DFT results

crystal  space group  system  theory  remark  result
Sn(NMe2)4 adsorbed on bare GaAs(110)  -  molecular adsorption, coverage 0.74 nm⁻²  r²SCAN+rVV10  partly dissociated, with a bond stretched by over 18%  deformation energy of the substrate 1.35 eV; energy cost of distorting the adsorbate from its free geometry to its adsorbed geometry 2.40 eV; interaction energy of the deformed adsorbate and surface -6.01 eV; nonlocal dispersion contribution to the adsorption energy -0.89 eV
α-quartz GeO2  -  complex formed by an yttrium atom occupying a germanium lattice site and a phosphorus atom occupying a germanium lattice site, charge 0, C1 symmetry, local vibrational mode: the 2nd highest of 9, mainly a stretch of O-P  PBEsol at r²SCAN's lattice  its lab check passed, but had no case like this  wave number within the harmonic approximation 1046 cm-1
N_O near the a-Al2O3/a-InGa3Zn2O8 interface  -  2.5 Å into the amorphous InGa3Zn2O8 from interface 1, at a site bonded to 2 Ga + 2 Zn, Fermi level at the VBM of amorphous InGa3Zn2O8, against N2 molecules and O2 molecules  r2SCAN meta-GGA  one site in one model; includes a wider rearrangement of the stack; not checked against measurements  defect formation energy E_f for q = +1 3.73 eV
[V(C5H7O2)(H2O)4]²⁺(aq)  -  octahedral, triplet, ligand bound by 2 carbonyl O; ligand, in any protonation state: acetylacetonate  B3LYP-D4/C-PCM with no outer waters  -  V–O bond length to the ligand's carbonyl group 1.926 angstrom; shortest vanadium–water bond length 2.059 angstrom; largest V–Ow bond distance 2.076 angstrom
H_i near the interfaces of the HfO2/SiO2/Si(001) stack  -  depth 1.3 Å in a-SiO2 from interface 1, top Si(001) face/SiO2, binds to 1 Si in charge state +1 and to 1 Si in charge state -1  TASK  one site in one model; one charge is only metastable; its rebonding leaves an atom further out short of a bond; the same calculation in HSE06 missed its lab check  0/-1 CTL with respect to the VBM of Si -0.02 eV
aqueous SiF3-OSiH3 + HF reaction (Si–O cleavage, SiO2 cluster model)  -  no additional explicit H2O molecules, 1 mol/L etchant, associative route  r²SCAN-D4/SMD//B3LYP-D4  this method missed its lab check  Gibbs energy change ΔG for forming the prereaction complex from the separated reactants at 25 °C 12.2 kJ/mol; G(TS1) − G(separated reactants) for Si–F bond formation with H transfer at 25 °C 92.6 kJ/mol; ΔG of the adduct intermediate with respect to the separate reactants at 25 °C 13.3 kJ/mol; ΔG of the product complex vs. separated reactants (25 °C) 12.6 kJ/mol
GaAlSb2  P-4m2  hafnium atom occupying a gallium lattice site, ordered phase of the alloy  DD-RSH-CAM  this method missed its lab check on levels  0–0 transition energy for hole capture starting from charge state 0 0.80 eV; reorganisation energy λ for hole capture by a centre of charge 0 0.07 eV; emission peak energy for radiative hole capture in charge state 0 0.73 eV; emission FWHM at 300 K for hole capture in charge state 0 0.14 eV
zinc-blende GaP  -  complex formed by interstitial hydrogen and a nitrogen atom occupying a phosphorus lattice site, q = 0, S = 1/2, approximately C_3v symmetry  r²SCAN on HSE06 geometries  -  total gallium spin population 0.46 electrons; total hydrogen spin population 0.20 electrons; total nitrogen spin population 0.09 electrons; total phosphorus spin population 0.26 electrons
m-ZrO2  -  complex formed by interstitial hydrogen and a lanthanum atom occupying a zirconium lattice site, charge -1, spin 1/2, about C1 symmetry, nucleus: Zr with 7 O at 2.09 to 2.27 Å, 3.32 Å from the atom with the most spin  r²SCAN on HSE06 geometries  hardly checked against measurements for such a metal; this charge is never the stable one; the orbital term is left out, and may be large; the isotropic part lacks core polarization; in a test radical the isotropic part was over 25% off the all-electron value  b(⁹¹Zr) (axial hf coupling, A∥ = a + 2b) -5.10 MHz
reaction MoCl4(gas) + 8 SiH2I2(gas) ⟶ MoSi2(solid) + 4 SiI4(gas) + 2 SiCl2(gas) + 8 H2(gas)  -  -  ωB97M(2) with measured sublimation enthalpies and rev-vdW-DF2's formation energy of the solid  the same calculation in ωB97M-V missed its lab check  heat of reaction at 298 K (ΔH) -2.13 eV
cleavage of the Si–N bond of the silicon nitride cluster model Si(NH2)3-NH2 by H3PO4 in aqueous solution  -  explicit solvation by 4 further H2O, 1 mol dm⁻³ etchant, by an associative mechanism  B3LYP-D4/C-PCM  this method missed its lab check; ωB97M-V's Si-N barriers are far below those from measured etch rates  Gibbs free energy increase at 25 °C between the two points that define the ωB97M-V barrier 47.8 kJ/mol
hydroxylated β-Ga2O3(010), with 5.8 terminal OH and 5.8 bridging OH per nm²  -  C atom (in C4H13N2OSn; bonded to 3 H and N; one of 4 alike) of the adsorbed product of the step O-Sn(NMe2)3* + H2O → O-Sn(NMe2)2(OH)* + HNMe2 (earlier: Sn(NMe2)4 binds at O-H and loses NMe2 as HNMe2), coverage 0.73 per nm²  r²SCAN+rVV10  the product may have lower forms  d_min(C–H) 1.09 angstrom; distance from C to its farthest bonded H neighbor 1.10 angstrom; length of the C–N bond 1.45 angstrom; perpendicular height above the outermost heavy atom of the adsorbate-free substrate 2.9 angstrom
zircon-type ZrSiO4  -  complex formed by an yttrium atom occupying a zirconium lattice site and an aluminum atom occupying a silicon lattice site, charge -1, spin 1/2, about Cs symmetry, nucleus: O with 1 Si at 1.63 Å and 2 Zr at 2.13 to 2.31 Å, 2.74 Å from the atom with the most spin, mean of 2 alike  HSE06 hybrid DFT  -  ¹⁷O A-tensor eigenvalue of smallest magnitude -0.43 MHz; ¹⁷O principal hyperfine coupling constant (middle by magnitude) -0.58 MHz; ¹⁷O A-tensor eigenvalue of largest magnitude -18.7 MHz; core correction A1c to the ¹⁷O Fermi-contact hyperfine coupling 4.81 MHz
gaseous Cu(nacnac)(NCMe)  -  name: (acetonitrile)(N,N'-dimethyl-2,4-pentanediiminato)copper  ωB97X-D3(BJ)  -  shortest distance from the central copper atom to a ligand nitrogen atom 1.916 angstrom; maximum Cu–N distance (central atom to ligand) 1.964 angstrom; minimum bond angle θ(N–Cu–N) 101 °; θ_max(N–Cu–N) 152 °
wurtzite GaN  P63mc  In on Ga's site next to Li on Ga's site, charge -1, spin 1/2, about Cs symmetry, nucleus: In with 4 N at 2.08 to 2.13 Å, part of the defect, 5.05 Å from the atom with the most spin  HSE06 hybrid DFT  the isotropic part lacks core polarization  A(¹¹⁵In) principal value (smallest in magnitude) -3.78 MHz; intermediate-magnitude principal value of the ¹¹⁵In hyperfine tensor -12.8 MHz; largest-magnitude principal value of the ¹¹⁵In hyperfine tensor -13.0 MHz
2H-WS2  P6_3/mmc  complex formed by a tungsten monovacancy and a nitrogen atom occupying a sulfur lattice site, 2H phase, experimental lattice parameters, 0 charge state, Cs symmetry  GGA-PBEsol  -  N–S bond length at the defect 1.797 angstrom